Simulation summary

Compound; Symmetry; Functional; Result
monoclinic C3 Ga3 Hf4 Ti2; C2/c; DFT-r2SCAN; "N_5d(EF) of Hf in states/(eV·Hf atom) 0.44; N_3d(EF) of Ti in states/(eV·Ti atom) 0.56; N_4s(EF) of Ga in states/(eV·Ga atom) 0.022; N_4p(EF) of Ga in states/(eV·Ga atom) 0.17; N_2p(EF) of C in states/(eV·C atom) 0.040"
orthorhombic O11 P2 Re2; Pnma; DFT-r2SCAN; "band gap pressure coefficient 14.2 meV/GPa; calculated band gap volume deformation potential -0.45 eV; calculated derivative of the smallest direct gap with respect to ln V -0.28 eV; bulk modulus 31.6 GPa"
monoclinic Cr2 Ru5; C2/c; DFT-r2SCAN; "largest sphere-integrated spin magnetic moment 2.32 μB; relative energy of the lowest-lying non-altermagnetic spin structure (lowest altermagnet taken as zero) -105 meV per magnetic atom"
cubic Ag1 Cr2 S4; Fd-3m; DFT-r2SCAN; "Ag local moment -0.11 μB; Cr local moment 2.72 μB; S local moment -0.18 μB"